Within collision-limit rate theory on r2SCAN-D4//ωB97X-D3(BJ), the gas-phase ligand exchange via proton transfer IrCl₃ + CH₃CH(CH₃)OH → Ir(CH₃CH(CH₃)O)Cl₂ + HCl (remark: the same calculation in ωB97M-V missed its lab check on rates; no saddle was found, and the real rate may be far lower; needs a change of spin, so may be far slower; the pair may be trapped as a complex; strong spin-orbit coupling is left out) is found to have a log₁₀ k_∞ at 100 °C (upper limit, singlet PES, k_∞ in cm³ molec⁻¹ s⁻¹) of -14.3, a log₁₀ k_∞ at 200 °C (upper limit, singlet PES, k_∞ in cm³ molec⁻¹ s⁻¹) of -13.8, a log₁₀ k_∞ at 300 °C (upper limit, singlet PES, k_∞ in cm³ molec⁻¹ s⁻¹) of -13.5 and a log₁₀ k_∞ at 400 °C (upper limit, singlet PES, k_∞ in cm³ molec⁻¹ s⁻¹) of -13.3. Within collision-limit rate theory on PBE0-D3(BJ)//ωB97X-D3(BJ), the gas-phase protolysis GaF3 + (CH3)2NNH2 → Ga(CH3N(CH3)NH)F2 + HF (remark: the same calculation in ωB97M-V missed its lab check on rates; no saddle was found, and the real rate may be far lower; the pair may be trapped as a complex) is found to have a common logarithm of an upper bound on the second-order rate coefficient in cm³ molecule⁻¹ s⁻¹ at 100 °C in the infinite-pressure limit of -13.5, a common logarithm of an upper bound on the second-order rate coefficient in cm³ molecule⁻¹ s⁻¹ at 200 °C in the infinite-pressure limit of -12.8, a common logarithm of an upper bound on the second-order rate coefficient in cm³ molecule⁻¹ s⁻¹ at 300 °C in the infinite-pressure limit of -12.4 and a common logarithm of an upper bound on the second-order rate coefficient in cm³ molecule⁻¹ s⁻¹ at 400 °C in the infinite-pressure limit of -12.1. the gas-phase ligand exchange HfHI3 + BH3 → HfH2I2 + BH2I was studied in collision-limit rate theory on PBE0-D3(BJ)//ωB97X-D3(BJ) (remark: not checked against measurements; no saddle was found, and the real rate may be far lower; the pair may be trapped as a complex), where its common logarithm of an upper bound on the second-order rate coefficient in cm³ molecule⁻¹ s⁻¹ at 100 °C in the infinite-pressure limit equals -25.3, its common logarithm of an upper bound on the second-order rate coefficient in cm³ molecule⁻¹ s⁻¹ at 200 °C in the infinite-pressure limit equals -21.5, its common logarithm of an upper bound on the second-order rate coefficient in cm³ molecule⁻¹ s⁻¹ at 300 °C in the infinite-pressure limit equals -19.1 and its common logarithm of an upper bound on the second-order rate coefficient in cm³ molecule⁻¹ s⁻¹ at 400 °C in the infinite-pressure limit equals -17.3. the gas-phase reaction RhCl(PF₃)₂ + H₂O₂ → Rh(OOH)(PF₃)₂ + HCl was studied in collision-limit rate theory on ωB97M-V//ωB97X-D3(BJ) (remark: this method missed its lab check on rates; no saddle was found, and the real rate may be far lower), where its common logarithm of an upper bound on the second-order rate coefficient in cm³ molecule⁻¹ s⁻¹ at 100 °C in the infinite-pressure limit equals -14.6, its common logarithm of an upper bound on the second-order rate coefficient in cm³ molecule⁻¹ s⁻¹ at 200 °C in the infinite-pressure limit equals -13.7, its common logarithm of an upper bound on the second-order rate coefficient in cm³ molecule⁻¹ s⁻¹ at 300 °C in the infinite-pressure limit equals -13.1 and its common logarithm of an upper bound on the second-order rate coefficient in cm³ molecule⁻¹ s⁻¹ at 400 °C in the infinite-pressure limit equals -12.7. Within collision-limit rate theory on CCSD(T)//ωB97X-D3(BJ), the vapor-phase conversion of TiH₂I₂ and SiH₄ into TiH₃I and SiH₃I by exchange of ligands (remark: not checked against measurements; no saddle was found, and the real rate may be far lower; the pair may lose H2 instead) is found to have a common logarithm of an upper bound on the second-order rate coefficient in cm³ molecule⁻¹ s⁻¹ at 100 °C in the infinite-pressure limit of -27.9, a common logarithm of an upper bound on the second-order rate coefficient in cm³ molecule⁻¹ s⁻¹ at 200 °C in the infinite-pressure limit of -23.8, a common logarithm of an upper bound on the second-order rate coefficient in cm³ molecule⁻¹ s⁻¹ at 300 °C in the infinite-pressure limit of -21.1 and a common logarithm of an upper bound on the second-order rate coefficient in cm³ molecule⁻¹ s⁻¹ at 400 °C in the infinite-pressure limit of -19.2. the vapor-phase conversion of NbH₃Cl₂ and AlH₃ into NbH₄Cl and AlH₂Cl by exchange of ligands was studied in collision-limit rate theory on ωB97M-V//ωB97X-D3(BJ) (remark: not checked against measurements; no saddle was found, and the real rate may be far lower; the pair may be trapped as a complex), where its common logarithm of an upper bound on the second-order rate coefficient in cm³ molecule⁻¹ s⁻¹ at 100 °C in the infinite-pressure limit equals -14.5, its common logarithm of an upper bound on the second-order rate coefficient in cm³ molecule⁻¹ s⁻¹ at 200 °C in the infinite-pressure limit equals -13.1, its common logarithm of an upper bound on the second-order rate coefficient in cm³ molecule⁻¹ s⁻¹ at 300 °C in the infinite-pressure limit equals -12.2 and its common logarithm of an upper bound on the second-order rate coefficient in cm³ molecule⁻¹ s⁻¹ at 400 °C in the infinite-pressure limit equals -11.5. Within collision-limit rate theory on r2SCAN-D4//ωB97X-D3(BJ), the vapor-phase conversion of ZrH₃Cl and BH₃ into ZrH₄ and BH₂Cl by exchange of ligands (remark: not checked against measurements; no saddle was found, and the real rate may be far lower; the pair may be trapped as a complex) is found to have a common logarithm of an upper bound on the second-order rate coefficient in cm³ molecule⁻¹ s⁻¹ at 100 °C in the infinite-pressure limit of -27.3, a common logarithm of an upper bound on the second-order rate coefficient in cm³ molecule⁻¹ s⁻¹ at 200 °C in the infinite-pressure limit of -23.5, a common logarithm of an upper bound on the second-order rate coefficient in cm³ molecule⁻¹ s⁻¹ at 300 °C in the infinite-pressure limit of -21.0 and a common logarithm of an upper bound on the second-order rate coefficient in cm³ molecule⁻¹ s⁻¹ at 400 °C in the infinite-pressure limit of -19.3. the gas-phase reaction TiH₃F + H₂ → TiH₄ + HF was studied in collision-limit rate theory on PW6B95-D3(BJ)//ωB97X-D3(BJ) (remark: the same calculation in ωB97M-V missed its lab check on rates; no saddle was found, and the real rate may be far lower), where its common logarithm of an upper bound on the second-order rate coefficient in cm³ molecule⁻¹ s⁻¹ at 100 °C in the infinite-pressure limit equals -41.7, its common logarithm of an upper bound on the second-order rate coefficient in cm³ molecule⁻¹ s⁻¹ at 200 °C in the infinite-pressure limit equals -34.7, its common logarithm of an upper bound on the second-order rate coefficient in cm³ molecule⁻¹ s⁻¹ at 300 °C in the infinite-pressure limit equals -30.2 and its common logarithm of an upper bound on the second-order rate coefficient in cm³ molecule⁻¹ s⁻¹ at 400 °C in the infinite-pressure limit equals -27.0.